First-principles data

a-Al2O3 (7.2 OH/nm²), reaction O-H* + AlMe3 → O-AlMe2* + CH4 (AlMe3 = trimethylaluminium) at a full inhibitor layer of (dimethylamino)trimethylsilane (bound by SiMe3(NMe2) + H* → SiC3H9* + C2H7N; 2.7 per nm²), less one molecule per cell,, 1.11 nm² cell, gas at 10 Pa | transition-state theory on ωB97M-V//r2SCAN+rVV10 (remark: not checked against measurements; one patch of a glass that a learned potential made; the slab has a lower form; with estimated vibrations) | Arrhenius activation energy of the reaction from the adsorbed state (250 °C): 0.29 eV | log10 of the rate constant of the reaction from the adsorbed state in s⁻¹ (250 °C): 10.3 | log10 of the reverse rate constant in s⁻¹ (250 °C): -8.6 | Arrhenius activation energy of desorption of the gaseous product (250 °C): 0.16 eV | log10 of the rate constant of desorption of the gaseous product in s⁻¹ (250 °C): 11.6 | log10 of the reaction probability per collision (250 °C): 0.0
a-SiO2 (4.1 OH/nm²), reaction [C6H5O3P]H* + MoCl5 → [C6H5O3P]MoCl4* + HCl at a full inhibitor layer of phenylphosphonic acid (bound by PhPO3H2 + OH* → PC6H6O3* + H2O; 3.4 per nm²), less one molecule per cell,, 1.45 nm² cell, gas at 10 Pa | transition-state theory on rev-vdW-DF2//r2SCAN+rVV10 (remark: not checked against measurements; from a constrained structure, not a true saddle; one patch of a glass that a learned potential made; the products lie above the transition state; the slab has a lower form; with estimated vibrations) | Arrhenius activation energy of the reaction from the adsorbed state (400 °C): 1.38 eV | log10 of the rate constant of the reaction from the adsorbed state in s⁻¹ (400 °C): 2.8 | log10 of the reaction probability per collision (400 °C): -5.0
clean W(110), reaction Hf(NMe2)4 → C8H23HfN4* + H* (by C-H scission; Hf(NMe2)4 = tetrakis(dimethylamido)hafnium) at a full inhibitor layer of HCOOH (bound by HCOOH → CHO2* + ½ H2; 7.4 per nm²), less one molecule per cell,, 1.48 nm² cell, gas at 10 Pa | transition-state theory on r2SCAN+rVV10 (remark: not checked against measurements; with estimated vibrations) | Arrhenius activation energy of the reaction from the adsorbed state (250 °C): 0.87 eV | log10 of the prefactor of the reaction from the adsorbed state in s⁻¹ (250 °C): 8.5 | log10 of the rate constant of the reaction from the adsorbed state in s⁻¹ (250 °C): 0.2 | log10 of the reverse rate constant in s⁻¹ (250 °C): 10.4 | log10 of the reaction probability per collision (250 °C): -10.9
clean Ru(0001), reaction Ru(chd)(CO)3 → Ru(chd)(CO)2* + CO* (Ru(chd)(CO)3 = tricarbonyl(1,3-cyclohexadiene)ruthenium) at a full inhibitor layer of 3-hexyne (bound by hexyne → C6H9* + ½ H2; 3.2 per nm²), less one molecule per cell,, 1.57 nm² cell, gas at 10 Pa | transition-state theory on optB88-vdW//r2SCAN+rVV10 (remark: not checked against measurements; from a constrained structure, not a true saddle; other bonds change too; the inhibitors move aside, over an unknown barrier; the rate leaves out the wait in a deeper state, so may be far too fast; the top may be a constrained point on the way into the layer; with estimated vibrations) | Arrhenius activation energy of the reaction from the adsorbed state (250 °C): 0.59 eV | log10 of the rate constant of the reaction from the adsorbed state in s⁻¹ (250 °C): 4.9 | log10 of the reverse rate constant in s⁻¹ (250 °C): -7.0 | log10 of the reaction probability per collision (250 °C): -7.4
a-HfO2 (6.7 OH/nm²), reaction O-H* + Hf(NMe2)4 → O-Hf(NMe2)3* + HNMe2 (Hf(NMe2)4 = tetrakis(dimethylamido)hafnium) at a full inhibitor layer of (diethylamino)trimethylsilane (bound by SiMe3(NEt2) + H* → SiC3H9* + C4H11N; 2.5 per nm²), 1.19 nm² cell, gas at 10 Pa | transition-state theory on optB88-vdW//r2SCAN+rVV10 (remark: not checked against measurements; one patch of a glass that a learned potential made; the top may be a constrained point on the way into the layer; with estimated vibrations) | Arrhenius activation energy of the reaction from the adsorbed state (250 °C): 1.48 eV | log10 of the rate constant of the reaction from the adsorbed state in s⁻¹ (250 °C): -4.4 | log10 of the reaction probability per collision (250 °C): -13.5
a-Si3N4 with 4.3 NH2/nm² and 4.3 NH/nm², reaction [C5H7O2]* + Ru(dmpd)2 → dmpd* + [C5H7O2]Ru(dmpd) (Ru(dmpd)2 = bis(2,4-dimethylpentadienyl)ruthenium) at a full inhibitor layer of acetylacetone (enol) (bound by Hacac + NH2* → C5H7O2* + NH3; 3.4 per nm²), 1.16 nm² cell, gas at 10 Pa | transition-state theory on ωB97M-V//r2SCAN+rVV10 (remark: not checked against measurements; from a constrained structure, not a true saddle; its edge-sharing tetrahedra may be unusually reactive; one patch of a glass that a learned potential made; the slab has a lower form; with estimated vibrations) | Arrhenius activation energy of the reaction from the adsorbed state (250 °C): 7.89 eV | log10 of the rate constant of the reaction from the adsorbed state in s⁻¹ (250 °C): -63.1 | log10 of the reaction probability per collision (250 °C): -75.4
disordered RuO2/Ru(0001) with 3.8 OH nm⁻², a stand-in for ruthenium's native oxide, reaction O-H* + HfCl4 → O-HfCl3* + HCl at a full inhibitor layer of acetic acid (bound by AcOH + OH* → C2H3O2* + H2O; 3.8 per nm²), less one molecule per cell,, 1.57 nm² cell, gas at 10 Pa | transition-state theory on rev-vdW-DF2//r2SCAN+rVV10 (remark: not checked against measurements; from a constrained structure, not a true saddle; its electronic state is in doubt; one patch of a glass that a learned potential made; the reference layer relaxed to a lower form; the true top may be higher; with estimated vibrations) | Arrhenius activation energy of the reaction from the adsorbed state (250 °C): 0.49 eV | log10 of the rate constant of the reaction from the adsorbed state in s⁻¹ (250 °C): 8.4 | log10 of the reaction probability per collision (250 °C): 0.0
amorphous TiO2 with 4.1 OH per nm², carrying the product of O-H* + MoO2Cl2 → O-MoO2Cl* + HCl, reaction MoO2Cl* + H2 → MoHO2* + HCl, 1.46 nm² cell, gas at 10 Pa | transition-state theory on optB88-vdW//r2SCAN+rVV10 (remark: not checked against measurements; one patch of a glass that a learned potential made; the precursor's own reaction is doubtful) | Arrhenius activation energy of the reaction from the adsorbed state (250 °C): 1.26 eV | log10 of the rate constant of the reaction from the adsorbed state in s⁻¹ (250 °C): -2.9 | log10 of the reverse rate constant in s⁻¹ (250 °C): 7.3 | Arrhenius activation energy of desorption of the gaseous product (250 °C): 0.39 eV | log10 of the rate constant of desorption of the gaseous product in s⁻¹ (250 °C): 11.3 | log10 of the reaction probability per collision (250 °C): -15.2
clean TiN(100), reaction Zr(NMe2)4 → C8H23N4Zr* + H* (by C-H scission, on the surface's metal atoms; Zr(NMe2)4 = tetrakis(dimethylamido)zirconium) at a full inhibitor layer of butanethiol (bound by BuSH → C4H9S* + ½ H2; 5.6 per nm²), 1.78 nm² cell, gas at 10 Pa | transition-state theory on r2SCAN+rVV10 (remark: not checked against measurements; from a constrained structure, not a true saddle; the inhibitors move aside, over an unknown barrier; the reference layer relaxed to a lower form; with estimated vibrations) | Arrhenius activation energy of the reaction from the adsorbed state (250 °C): 4.61 eV | log10 of the prefactor of the reaction from the adsorbed state in s⁻¹ (250 °C): 7.4 | log10 of the rate constant of the reaction from the adsorbed state in s⁻¹ (250 °C): -37.0 | log10 of the reaction probability per collision (250 °C): -51.7
clean Mo(110), reaction [CHO2]* + MoCl5 → Cl* + [CHO2]MoCl4* at a full inhibitor layer of HCOOH (bound by HCOOH → CHO2* + ½ H2; 7.2 per nm²), 1.54 nm² cell, gas at 10 Pa | transition-state theory on rev-vdW-DF2//r2SCAN+rVV10 (remark: not checked against measurements; each molecule is taken to wait as the bound ion; from a constrained structure, not a true saddle; the adsorbed precursor is ionized, so this holds only at about one per cell; the constraint may raise the top; with estimated vibrations) | Arrhenius activation energy of the reaction from the adsorbed state (400 °C): 1.13 eV | log10 of the rate constant of the reaction from the adsorbed state in s⁻¹ (400 °C): 3.5 | log10 of the forward rate per site in s⁻¹, ignoring the reverse reaction (400 °C): 0.1
a-Ta2O5 (4.7 OH/nm²), reaction Ru(tmm)(CO)3 → Ru(tmm)(CO)2* + CO (Ru(tmm)(CO)3 = tricarbonyl(trimethylenemethane)ruthenium), 1.27 nm² cell, gas at 10 Pa | transition-state theory on HSE06-D3(BJ)//r2SCAN+rVV10 (remark: r2SCAN+rVV10 missed its lab check on sticking probabilities; one patch of a glass that a learned potential made; the slab has a lower form) | Arrhenius activation energy of the reaction from the adsorbed state (250 °C): 1.74 eV | log10 of the rate constant of the reaction from the adsorbed state in s⁻¹ (250 °C): -4.0 | log10 of the reverse rate constant in s⁻¹ (250 °C): 6.8 | log10 of the reaction probability per collision (250 °C): -11.8
AlN(0001), with NH2 on three in four of the top Al atoms and NH3 on the rest, reaction N-H* + Hf(NMe2)4 → N-Hf(NMe2)3* + HNMe2 (Hf(NMe2)4 = tetrakis(dimethylamido)hafnium), 1.00 nm² cell, gas at 10 Pa | transition-state theory on HSE06-D3(BJ)//r2SCAN+rVV10 (remark: r2SCAN+rVV10 missed its lab check on sticking probabilities; crowded by its periodic images; the polar slab has an unscreened field) | Arrhenius activation energy of the reaction from the adsorbed state (250 °C): 0.66 eV | log10 of the rate constant of the reaction from the adsorbed state in s⁻¹ (250 °C): 4.7 | log10 of the reaction probability per collision (250 °C): -8.7
clean Cu(111), reaction CH3O3S* + H2O → MeSO3H + OH* at a full inhibitor layer of methanesulfonic acid (bound by MeSO3H → CH3SO3* + ½ H2; 5.4 per nm²), 1.48 nm² cell, gas at 10 Pa | transition-state theory on optB88-vdW//r2SCAN+rVV10 (remark: r2SCAN+rVV10 missed its lab check on layers' densities and losses; includes a rearrangement of the surface; other bonds change too) | Arrhenius activation energy of the reaction from the adsorbed state (250 °C): 0.50 eV | log10 of the rate constant of the reaction from the adsorbed state in s⁻¹ (250 °C): 8.3
clean Co(0001), reaction SiMe3(NMe2) → C5H14NSi* + H* (by C-H scission; SiMe3(NMe2) = (dimethylamino)trimethylsilane), 0.84 nm² cell, gas at 10 Pa | transition-state theory on rev-vdW-DF2//r2SCAN+rVV10 (remark: this method missed its lab check on sticking probabilities) | Arrhenius activation energy of the reaction from the adsorbed state (250 °C): 0.43 eV | log10 of the rate constant of the reaction from the adsorbed state in s⁻¹ (250 °C): 9.7 | log10 of the reverse rate constant in s⁻¹ (250 °C): 7.4 | log10 of the reaction probability per collision (250 °C): -1.3